formula, symmetry, theory, hole mass (harmonic mean over directions) [m_e]
AgTaO3, "C2/m, no. 12", DFT-PBEsol, 1.285
Cd2Zn4S5Te, "P3, no. 143", GLLB-SC, 0.434